DFT results

Fr2NaLuI6 in Fm-3m
functional: r²SCAN+rVV10 shifted to the HSE06 gap
zero-frequency electronic refractive index: 1.92
electronic dielectric constant: 3.68
refractive index at a wavelength of 589 nm: 1.98
Abbe's number: 22
lowest photon energy with direct absorption coefficient α_dir ≥ 1 μm⁻¹: 4.62 eV
calculated optical absorption onset relative to Eg: 0.19 eV

C5H11MnNO6 in Cc
functional: r²SCAN+U+rVV10 shifted to the HSE06 gap
zero-frequency electronic refractive index: 1.56
electronic dielectric constant: 2.43
refractive index at a wavelength of 589 nm: 1.57
double refraction at long wavelengths: 0.051
Δn at 589 nm: 0.053
Abbe's number: 56

Rb3PmTb2Se6 in C2/m
functional: r²SCAN+rVV10 shifted to the HSE06 gap
zero-frequency electronic refractive index: 2.27
electronic dielectric constant: 5.17
refractive index at a wavelength of 589 nm: 2.42
double refraction at long wavelengths: 0.114
Δn at 589 nm: 0.159
Abbe's number: 11

K3V(PO4)2 in P-3m1
functional: r²SCAN+U shifted to the HSE06 gap
zero-frequency electronic refractive index: 1.67
electronic dielectric constant: 2.78
refractive index at a wavelength of 589 nm: 1.69
double refraction at long wavelengths: 0.018
Δn at 589 nm: 0.024
Abbe's number: 36

LiVSi2O6 pyroxene
functional: r²SCAN+U shifted to the HSE06 gap
zero-frequency electronic refractive index: 1.73
electronic dielectric constant: 2.98
refractive index at a wavelength of 589 nm: 1.75
double refraction at long wavelengths: 0.059
Δn at 589 nm: 0.068
Abbe's number: 49

SrO2 in C2/c
functional: r²SCAN shifted to the HSE06 gap
zero-frequency electronic refractive index: 1.72
electronic dielectric constant: 2.95
refractive index at a wavelength of 589 nm: 1.74
double refraction at long wavelengths: 0.171
Δn at 589 nm: 0.182
Abbe's number: 50

Ag3(AsF6)Br2 in C2/m
functional: r²SCAN shifted to the HSE06 gap
zero-frequency electronic refractive index: 1.78
electronic dielectric constant: 3.16
refractive index at a wavelength of 589 nm: 1.82
double refraction at long wavelengths: 0.092
Δn at 589 nm: 0.102
Abbe's number: 28

Li5Ni3Sn2O10 in P-1
functional: r²SCAN+U shifted to the HSE06 gap
zero-frequency electronic refractive index: 2.42
electronic dielectric constant: 5.84
double refraction at long wavelengths: 0.984
Δn at 589 nm: 0.759
lowest photon energy with direct absorption coefficient α_dir ≥ 1 μm⁻¹: 1.53 eV
calculated optical absorption onset relative to Eg: 0.15 eV

In6TeO12 in R-3
functional: r²SCAN shifted to the HSE06 gap
zero-frequency electronic refractive index: 2.00
electronic dielectric constant: 3.98
refractive index at a wavelength of 589 nm: 2.05
double refraction at long wavelengths: 0.019
Δn at 589 nm: 0.018
Abbe's number: 24

C7H12Cl3CuNO in P-1
functional: r²SCAN+rVV10 shifted to the HSE06 gap
zero-frequency electronic refractive index: 1.70
electronic dielectric constant: 2.90
refractive index at a wavelength of 589 nm: 1.74
double refraction at long wavelengths: 0.247
Δn at 589 nm: 0.280
Abbe's number: 23

Ag2In2Te3Se in C2
functional: r²SCAN+rVV10 shifted to the HSE06 gap
zero-frequency electronic refractive index: 2.96
electronic dielectric constant: 8.76
refractive index at a wavelength of 589 nm: 3.42
double refraction at long wavelengths: 0.025
Δn at 589 nm: 0.091
lowest photon energy with direct absorption coefficient α_dir ≥ 1 μm⁻¹: 1.06 eV

BaIn2Te2S2 in Cccm
functional: r²SCAN+rVV10 shifted to the HSE06 gap
zero-frequency electronic refractive index: 2.48
electronic dielectric constant: 6.17
refractive index at a wavelength of 589 nm: 2.71
double refraction at long wavelengths: 0.355
Δn at 589 nm: 0.475
lowest photon energy with direct absorption coefficient α_dir ≥ 1 μm⁻¹: 2.80 eV

Ni2O(SO4) in C2/m
functional: r²SCAN+U shifted to the HSE06 gap
zero-frequency electronic refractive index: 1.73
electronic dielectric constant: 3.00
refractive index at a wavelength of 589 nm: 1.76
double refraction at long wavelengths: 0.021
Δn at 589 nm: 0.020
Abbe's number: 44

Gd2(CN2)3 in R-3c
functional: r²SCAN shifted to the HSE06 gap
zero-frequency electronic refractive index: 1.87
electronic dielectric constant: 3.51
refractive index at a wavelength of 589 nm: 1.92
double refraction at long wavelengths: 0.516
Δn at 589 nm: 0.565
Abbe's number: 27

(NH4)4(HTeOF3)(HTeSO5F3)(SO4) in P1
functional: r²SCAN+rVV10 shifted to the HSE06 gap
zero-frequency electronic refractive index: 1.59
electronic dielectric constant: 2.54
refractive index at a wavelength of 589 nm: 1.61
double refraction at long wavelengths: 0.053
Δn at 589 nm: 0.060
Abbe's number: 52

NaAgCdCl4 in Imma
functional: r²SCAN+rVV10 shifted to the HSE06 gap
zero-frequency electronic refractive index: 1.77
electronic dielectric constant: 3.15
refractive index at a wavelength of 589 nm: 1.81
double refraction at long wavelengths: 0.021
Δn at 589 nm: 0.022
Abbe's number: 33